Computed values

crystal	space group	functional	remark	energy of mixing from Mg2SiO4 and Mg2TiO4 in the Fd-3m structure [meV/atom]
Mg4TiSiO8	F-43m	hybrid DFT (HSE06)	doubtful: it includes the strain energy of another functional's geometry	11.68